Relaxed structures from a DFT study of SiH3(NiPr2) adsorbed on bare wurtzite ZnO(10-10)

They can include metastable forms and reference structures, such as a clean host or a free molecule. Learned potentials proposed many of the starting structures, and made any amorphous part.

A slab (C6H17NO64SiZn64), relaxed in r2SCAN+rVV10 with the first 64 atoms held:
153
Lattice="12.9027 0 0 0 10.3924 0 0 0 30" pbc="T T F"
O 1.611 1.972 5
O 4.837 1.972 5
O 8.062 1.972 5
O 11.288 1.972 5
O 1.611 7.168 5
O 4.837 7.168 5
O 8.062 7.168 5
O 11.288 7.168 5
Zn 1.607 0.163 5.344
Zn 4.833 0.163 5.344
Zn 8.059 0.163 5.344
Zn 11.284 0.163 5.344
Zn 1.607 5.359 5.344
Zn 4.833 5.359 5.344
Zn 8.059 5.359 5.344
Zn 11.284 5.359 5.344
Zn 3.224 2.578 5.815
Zn 6.45 2.578 5.815
Zn 9.675 2.578 5.815
Zn 12.901 2.578 5.815
Zn 3.224 7.774 5.815
Zn 6.45 7.774 5.815
Zn 9.675 7.774 5.815
Zn 12.901 7.774 5.815
O 3.22 4.541 5.964
O 6.446 4.541 5.964
O 9.671 4.541 5.964
O 12.897 4.541 5.964
O 3.22 9.737 5.964
O 6.446 9.737 5.964
O 9.671 9.737 5.964
O 12.897 9.737 5.964
O 0.003 1.941 7.765
O 3.228 1.941 7.765
O 6.454 1.941 7.765
O 9.68 1.941 7.765
O 0.003 7.137 7.765
O 3.228 7.137 7.765
O 6.454 7.137 7.765
O 9.68 7.137 7.765
Zn -0.001 5.179 7.878
Zn 3.225 5.179 7.878
Zn 6.45 5.179 7.878
Zn 9.676 5.179 7.878
Zn -0.001 10.376 7.878
Zn 3.225 10.376 7.878
Zn 6.45 10.376 7.878
Zn 9.676 10.376 7.878
Zn 1.616 2.556 8.675
Zn 4.841 2.556 8.675
Zn 8.067 2.556 8.675
Zn 11.293 2.556 8.675
Zn 1.616 7.752 8.675
Zn 4.841 7.752 8.675
Zn 8.067 7.752 8.675
Zn 11.293 7.752 8.675
O 1.612 4.53 8.758
O 4.838 4.53 8.758
O 8.064 4.53 8.758
O 11.289 4.53 8.758
O 1.612 9.726 8.758
O 4.838 9.726 8.758
O 8.064 9.726 8.758
O 11.289 9.726 8.758
O 1.621 1.929 10.555
O 4.841 1.935 10.559
O 8.058 1.93 10.554
O 11.289 1.933 10.556
Zn 1.616 5.169 10.636
Zn 4.841 5.162 10.641
Zn 8.063 5.174 10.633
Zn 11.291 5.163 10.632
O 1.594 7.139 10.572
O 4.834 7.135 10.566
O 8.092 7.145 10.577
O 11.296 7.127 10.556
Zn 1.618 10.343 10.637
Zn 8.059 10.345 10.638
Zn 11.286 10.347 10.635
Zn 4.838 10.35 10.641
Zn 0.005 2.575 11.423
Zn 3.228 2.584 11.434
Zn 6.453 2.586 11.435
Zn 9.672 2.578 11.426
Zn 6.461 7.781 11.431
O 0.002 4.534 11.539
O 9.674 4.538 11.54
Zn 3.208 7.776 11.453
Zn 9.723 7.777 11.502
Zn 12.877 7.772 11.504
O 0.001 9.734 11.525
O 9.672 9.737 11.535
O 3.227 4.544 11.554
O 6.456 4.546 11.557
O 3.229 9.735 11.553
O 6.447 9.739 11.556
O 0.011 1.922 13.331
O 3.226 1.943 13.349
O 9.659 1.933 13.335
O 6.453 7.144 13.35
O 6.458 1.958 13.354
O 3.218 7.149 13.371
O 9.749 7.167 13.407
O 12.861 7.155 13.395
Zn 3.231 5.185 13.497
Zn 6.455 5.182 13.501
Zn 9.686 5.204 13.451
Zn 12.894 5.192 13.456
Zn 9.679 10.343 13.47
Zn 12.888 10.332 13.451
Zn 3.212 10.364 13.495
Zn 6.456 10.38 13.501
Zn 11.29 2.722 13.922
Zn 1.607 2.768 13.938
Zn 4.84 7.978 13.95
Zn 4.835 2.767 13.957
Zn 8.072 2.79 13.95
Zn 8.086 7.939 13.953
Zn 1.593 7.91 14.073
O 11.287 4.533 14.283
O 1.605 4.575 14.304
O 4.843 4.574 14.328
O 8.085 4.597 14.334
O 1.6 9.756 14.304
O 4.836 9.783 14.323
O 8.063 9.761 14.312
O 11.283 9.784 14.299
Zn 11.318 7.895 14.394
H 10.375 5.773 15.844
H 1.167 7.271 15.963
H 8.987 8.077 15.997
H 0.095 9.579 16.099
H 12.839 5.191 16.234
H 8.206 6.466 16.16
N 11.453 7.4 16.537
C 8.929 7.163 16.598
C 10.275 6.448 16.698
Si 0.102 6.556 16.744
H 10.57 9.29 16.763
C 12.649 9.509 17.128
C 11.354 8.721 17.27
H 12.476 0.134 17.483
H 8.541 7.472 17.57
H 0.544 9.088 17.748
H 9.484 4.838 17.85
C 10.31 5.548 17.933
H 11.229 4.959 17.983
H 0.567 6.562 18.154
C 11.006 8.595 18.75
H 10.195 6.093 18.868
H 10.011 8.193 18.922
H 11.037 9.591 19.195
H 11.731 7.974 19.28

A slab (C6H17NO64SiZn64), relaxed in r2SCAN+rVV10 with the first 64 atoms held:
153
Lattice="12.9027 0 0 0 10.3924 0 0 0 30" pbc="T T F"
O 1.611 1.972 5
O 4.837 1.972 5
O 8.062 1.972 5
O 11.288 1.972 5
O 1.611 7.168 5
O 4.837 7.168 5
O 8.062 7.168 5
O 11.288 7.168 5
Zn 1.607 0.163 5.344
Zn 4.833 0.163 5.344
Zn 8.059 0.163 5.344
Zn 11.284 0.163 5.344
Zn 1.607 5.359 5.344
Zn 4.833 5.359 5.344
Zn 8.059 5.359 5.344
Zn 11.284 5.359 5.344
Zn 3.224 2.578 5.815
Zn 6.45 2.578 5.815
Zn 9.675 2.578 5.815
Zn 12.901 2.578 5.815
Zn 3.224 7.774 5.815
Zn 6.45 7.774 5.815
Zn 9.675 7.774 5.815
Zn 12.901 7.774 5.815
O 3.22 4.541 5.964
O 6.446 4.541 5.964
O 9.671 4.541 5.964
O 12.897 4.541 5.964
O 3.22 9.737 5.964
O 6.446 9.737 5.964
O 9.671 9.737 5.964
O 12.897 9.737 5.964
O 0.003 1.941 7.765
O 3.228 1.941 7.765
O 6.454 1.941 7.765
O 9.68 1.941 7.765
O 0.003 7.137 7.765
O 3.228 7.137 7.765
O 6.454 7.137 7.765
O 9.68 7.137 7.765
Zn -0.001 5.179 7.878
Zn 3.225 5.179 7.878
Zn 6.45 5.179 7.878
Zn 9.676 5.179 7.878
Zn -0.001 10.376 7.878
Zn 3.225 10.376 7.878
Zn 6.45 10.376 7.878
Zn 9.676 10.376 7.878
Zn 1.616 2.556 8.675
Zn 4.841 2.556 8.675
Zn 8.067 2.556 8.675
Zn 11.293 2.556 8.675
Zn 1.616 7.752 8.675
Zn 4.841 7.752 8.675
Zn 8.067 7.752 8.675
Zn 11.293 7.752 8.675
O 1.612 4.53 8.758
O 4.838 4.53 8.758
O 8.064 4.53 8.758
O 11.289 4.53 8.758
O 1.612 9.726 8.758
O 4.838 9.726 8.758
O 8.064 9.726 8.758
O 11.289 9.726 8.758
O 1.617 1.933 10.553
O 4.803 1.943 10.577
O 8.063 1.939 10.566
O 11.327 1.94 10.576
Zn 4.846 5.15 10.637
Zn 11.289 5.149 10.638
Zn 1.613 5.157 10.631
Zn 8.071 5.152 10.635
O 1.615 7.138 10.561
O 4.841 7.131 10.558
O 8.063 7.126 10.552
O 11.29 7.129 10.559
Zn 1.612 10.366 10.631
Zn 4.824 10.367 10.638
Zn 8.056 10.359 10.633
Zn 11.298 10.362 10.638
Zn 6.432 2.576 11.439
Zn 9.695 2.573 11.434
Zn 3.233 7.782 11.43
Zn 6.456 7.784 11.43
Zn 9.672 7.779 11.429
Zn 12.9 7.774 11.432
Zn 0.049 2.584 11.51
Zn 3.182 2.58 11.523
O 0.002 4.545 11.532
O 3.227 4.543 11.521
O 6.461 4.533 11.535
O 9.678 4.529 11.542
O 6.441 9.742 11.542
O 9.674 9.737 11.529
O 0.013 9.736 11.57
O 3.21 9.742 11.579
O 0 7.109 13.343
O 3.232 7.133 13.341
O 6.475 7.133 13.335
O 9.65 7.11 13.331
O 6.431 1.946 13.36
O 9.696 1.943 13.356
O 0.082 1.978 13.407
O 3.159 1.976 13.423
Zn 3.218 5.136 13.448
Zn 3.281 0.03 13.478
Zn 12.824 0.032 13.461
Zn 0.025 5.112 13.472
Zn 9.674 5.146 13.487
Zn 6.484 5.167 13.473
Zn 6.446 10.375 13.488
Zn 9.651 10.371 13.471
Zn 11.274 7.894 13.94
Zn 8.063 2.739 13.96
Zn 11.328 2.739 13.982
Zn 4.81 2.762 13.999
Zn 1.611 7.858 13.957
Zn 4.858 7.919 13.955
Zn 8.071 7.97 13.966
O 11.251 9.704 14.246
O 8.071 4.546 14.327
O 1.633 4.58 14.308
O 4.856 4.599 14.259
O 11.294 4.563 14.299
O 4.846 9.728 14.299
O 8.053 9.776 14.323
O 1.603 9.716 14.354
Zn 1.628 2.695 14.54
H 0.028 0.306 15.667
H 3.002 0.308 15.866
Si 1.504 0.156 15.978
H 3.574 3.696 16.042
H 12.318 2.158 16.13
H 4.225 2.017 16.175
H 0.53 4.491 16.295
N 1.438 1.968 16.508
C 3.784 2.865 16.719
C 0.086 2.458 16.949
H 11.854 4.278 17.049
C -0.001 3.976 17.098
H 1.418 9.553 17.099
H 4.535 3.215 17.43
C 2.528 2.412 17.451
H 2.142 3.294 17.965
H 3.449 0.546 18.086
H 12.516 0.68 18.114
H 0.396 4.311 18.058
C 12.465 1.766 18.202
H 11.423 2.048 18.362
C 2.888 1.376 18.517
H 2.009 0.969 19.013
H 0.124 2.076 19.086
H 3.517 1.847 19.276

A slab (C6H17NO64SiZn64), relaxed in r2SCAN+rVV10 with the first 64 atoms held:
153
Lattice="12.9027 0 0 0 10.3924 0 0 0 30" pbc="T T F"
O 1.611 1.972 5
O 4.837 1.972 5
O 8.062 1.972 5
O 11.288 1.972 5
O 1.611 7.168 5
O 4.837 7.168 5
O 8.062 7.168 5
O 11.288 7.168 5
Zn 1.607 0.163 5.344
Zn 4.833 0.163 5.344
Zn 8.059 0.163 5.344
Zn 11.284 0.163 5.344
Zn 1.607 5.359 5.344
Zn 4.833 5.359 5.344
Zn 8.059 5.359 5.344
Zn 11.284 5.359 5.344
Zn 3.224 2.578 5.815
Zn 6.45 2.578 5.815
Zn 9.675 2.578 5.815
Zn 12.901 2.578 5.815
Zn 3.224 7.774 5.815
Zn 6.45 7.774 5.815
Zn 9.675 7.774 5.815
Zn 12.901 7.774 5.815
O 3.22 4.541 5.964
O 6.446 4.541 5.964
O 9.671 4.541 5.964
O 12.897 4.541 5.964
O 3.22 9.737 5.964
O 6.446 9.737 5.964
O 9.671 9.737 5.964
O 12.897 9.737 5.964
O 0.003 1.941 7.765
O 3.228 1.941 7.765
O 6.454 1.941 7.765
O 9.68 1.941 7.765
O 0.003 7.137 7.765
O 3.228 7.137 7.765
O 6.454 7.137 7.765
O 9.68 7.137 7.765
Zn -0.001 5.179 7.878
Zn 3.225 5.179 7.878
Zn 6.45 5.179 7.878
Zn 9.676 5.179 7.878
Zn -0.001 10.376 7.878
Zn 3.225 10.376 7.878
Zn 6.45 10.376 7.878
Zn 9.676 10.376 7.878
Zn 1.616 2.556 8.675
Zn 4.841 2.556 8.675
Zn 8.067 2.556 8.675
Zn 11.293 2.556 8.675
Zn 1.616 7.752 8.675
Zn 4.841 7.752 8.675
Zn 8.067 7.752 8.675
Zn 11.293 7.752 8.675
O 1.612 4.53 8.758
O 4.838 4.53 8.758
O 8.064 4.53 8.758
O 11.289 4.53 8.758
O 1.612 9.726 8.758
O 4.838 9.726 8.758
O 8.064 9.726 8.758
O 11.289 9.726 8.758
O 1.616 1.933 10.559
O 4.844 1.935 10.558
O 8.065 1.933 10.559
O 11.289 1.934 10.558
Zn 1.611 5.162 10.639
Zn 4.841 5.16 10.64
Zn 8.068 5.161 10.642
Zn 11.289 5.159 10.639
O 1.604 7.132 10.56
O 4.835 7.133 10.563
O 8.073 7.134 10.564
O 11.297 7.129 10.558
Zn 1.615 10.348 10.639
Zn 8.064 10.35 10.641
Zn 4.848 10.352 10.637
Zn 11.285 10.35 10.636
Zn 0.001 2.579 11.434
Zn 3.23 2.586 11.432
Zn 6.455 2.585 11.44
Zn 9.678 2.58 11.439
Zn 3.212 7.776 11.448
Zn 6.454 7.779 11.436
Zn 9.696 7.78 11.455
Zn 12.898 7.776 11.473
O 3.235 9.736 11.536
O 12.9 9.736 11.533
O -0.001 4.537 11.553
O 3.226 4.543 11.55
O 6.454 4.543 11.557
O 9.679 4.538 11.557
O 6.454 9.738 11.56
O 9.675 9.74 11.551
O 3.239 1.949 13.345
O 12.897 1.938 13.346
O 6.452 1.949 13.356
O 9.68 1.937 13.353
O 0.001 7.145 13.37
O 6.45 7.147 13.354
O 3.206 7.15 13.355
O 9.689 7.152 13.355
Zn 0.004 5.181 13.484
Zn 3.222 5.187 13.489
Zn 6.456 5.184 13.504
Zn 9.68 5.191 13.496
Zn 3.243 10.372 13.468
Zn 6.452 10.374 13.509
Zn 9.69 10.357 13.496
Zn 12.885 10.354 13.464
Zn 1.613 2.746 13.953
Zn 4.842 2.783 13.962
Zn 8.071 2.766 13.961
Zn 11.29 2.765 13.959
Zn 4.827 7.955 13.963
Zn 8.071 7.966 13.954
Zn 1.594 7.947 14.07
Zn 11.296 7.901 14.159
O 1.616 4.556 14.316
O 4.835 4.59 14.327
O 8.07 4.573 14.323
O 11.291 4.572 14.332
O 1.619 9.791 14.265
O 4.838 9.764 14.329
O 8.069 9.772 14.328
O 11.295 9.758 14.323
H 11.163 7.082 15.798
H 0.17 5.531 16.137
H 2.405 6.604 16.125
H 2.752 8.379 16.119
H 0.775 10.357 16.215
C 2.66 7.479 16.738
Si 12.212 6.551 16.759
H 11.566 9.191 16.902
C 0.357 0.025 17.221
H 3.639 7.28 17.182
N 0.267 7.919 17.176
H 12.605 0.898 17.289
C 12.453 9.164 17.546
H 11.367 5.946 17.827
C 1.59 7.704 17.805
H 1.173 0.181 17.932
H 1.421 5.602 18.341
H 1.837 8.627 18.335
C 1.59 6.567 18.827
C 11.999 9.165 19.006
H 11.378 8.296 19.234
H 11.42 10.064 19.224
H 2.554 6.507 19.335
H 0.814 6.715 19.579
H 12.86 9.156 19.68

A slab (C6H17NO64SiZn64), relaxed in r2SCAN+rVV10 with the first 64 atoms held:
153
Lattice="12.9027 0 0 0 10.3924 0 0 0 30" pbc="T T F"
O 1.611 1.972 5
O 4.837 1.972 5
O 8.062 1.972 5
O 11.288 1.972 5
O 1.611 7.168 5
O 4.837 7.168 5
O 8.062 7.168 5
O 11.288 7.168 5
Zn 1.607 0.163 5.344
Zn 4.833 0.163 5.344
Zn 8.059 0.163 5.344
Zn 11.284 0.163 5.344
Zn 1.607 5.359 5.344
Zn 4.833 5.359 5.344
Zn 8.059 5.359 5.344
Zn 11.284 5.359 5.344
Zn 3.224 2.578 5.815
Zn 6.45 2.578 5.815
Zn 9.675 2.578 5.815
Zn 12.901 2.578 5.815
Zn 3.224 7.774 5.815
Zn 6.45 7.774 5.815
Zn 9.675 7.774 5.815
Zn 12.901 7.774 5.815
O 3.22 4.541 5.964
O 6.446 4.541 5.964
O 9.671 4.541 5.964
O 12.897 4.541 5.964
O 3.22 9.737 5.964
O 6.446 9.737 5.964
O 9.671 9.737 5.964
O 12.897 9.737 5.964
O 0.003 1.941 7.765
O 3.228 1.941 7.765
O 6.454 1.941 7.765
O 9.68 1.941 7.765
O 0.003 7.137 7.765
O 3.228 7.137 7.765
O 6.454 7.137 7.765
O 9.68 7.137 7.765
Zn -0.001 5.179 7.878
Zn 3.225 5.179 7.878
Zn 6.45 5.179 7.878
Zn 9.676 5.179 7.878
Zn -0.001 10.376 7.878
Zn 3.225 10.376 7.878
Zn 6.45 10.376 7.878
Zn 9.676 10.376 7.878
Zn 1.616 2.556 8.675
Zn 4.841 2.556 8.675
Zn 8.067 2.556 8.675
Zn 11.293 2.556 8.675
Zn 1.616 7.752 8.675
Zn 4.841 7.752 8.675
Zn 8.067 7.752 8.675
Zn 11.293 7.752 8.675
O 1.612 4.53 8.758
O 4.838 4.53 8.758
O 8.064 4.53 8.758
O 11.289 4.53 8.758
O 1.612 9.726 8.758
O 4.838 9.726 8.758
O 8.064 9.726 8.758
O 11.289 9.726 8.758
O 1.613 1.928 10.539
O 4.824 1.948 10.569
O 8.068 1.946 10.569
O 11.315 1.952 10.575
Zn 1.612 5.17 10.615
Zn 4.835 5.161 10.633
Zn 8.063 5.153 10.648
Zn 11.292 5.162 10.631
O 1.612 7.129 10.553
O 4.811 7.133 10.571
O 8.063 7.128 10.562
O 11.318 7.135 10.571
Zn 1.618 10.351 10.628
Zn 4.842 10.363 10.635
Zn 8.062 10.36 10.634
Zn 11.289 10.366 10.633
Zn 6.441 2.586 11.443
Zn 9.693 2.592 11.44
Zn 6.437 7.775 11.429
Zn 9.688 7.774 11.426
Zn 0.047 2.556 11.496
Zn 3.189 2.556 11.483
O 0.014 4.53 11.543
O 3.208 4.53 11.543
Zn 0.038 7.79 11.49
Zn 3.189 7.783 11.495
O 0 9.746 11.525
O 3.231 9.739 11.525
O 6.455 9.736 11.541
O 9.674 9.735 11.533
O 6.443 4.547 11.56
O 9.686 4.552 11.563
O 6.441 7.132 13.35
O 3.16 1.947 13.359
O 0.09 1.958 13.387
O 6.445 1.962 13.364
O 9.692 1.97 13.362
Zn 3.28 5.179 13.396
Zn 12.829 5.189 13.388
O 0.027 7.142 13.38
O 3.185 7.13 13.381
O 9.688 7.137 13.35
Zn 9.662 0.001 13.465
Zn 6.436 5.165 13.513
Zn 9.692 5.169 13.518
Zn 0.043 10.349 13.454
Zn 3.203 10.343 13.459
Zn 6.456 10.383 13.481
Zn 4.816 7.959 13.939
Zn 8.062 7.958 13.935
Zn 11.307 7.989 13.916
Zn 4.787 2.712 13.978
Zn 11.35 2.714 13.981
Zn 8.066 2.777 13.963
O 11.291 9.803 14.249
O 4.811 4.538 14.324
O 11.313 4.539 14.337
O 8.064 4.586 14.33
O 1.622 9.672 14.268
O 4.839 9.779 14.276
O 8.067 9.765 14.303
O 1.594 4.732 14.417
Zn 1.612 7.782 14.427
Zn 1.632 2.267 14.564
H 3.601 8.54 15.949
Si 1.618 5.046 16.027
H 12.276 6.724 15.969
H 0.269 9.219 16.024
H 1.74 2.2 16.091
H 4.14 6.823 16.16
N 1.411 6.814 16.374
H 2.937 4.679 16.563
H 0.488 4.37 16.682
C 3.729 7.714 16.656
H 11.592 8.893 16.728
C 12.885 7.167 16.772
C 12.658 8.677 16.819
C 2.419 7.38 17.35
H 4.467 8.046 17.389
H 1.987 8.322 17.688
H 0.084 9.091 17.774
C 12.381 6.574 18.089
H 12.519 5.498 18.164
H 11.31 6.777 18.157
H 3.46 5.758 18.375
C 2.702 6.512 18.585
H 12.854 7.06 18.943
H 1.817 6.005 18.963
H 3.087 7.15 19.383
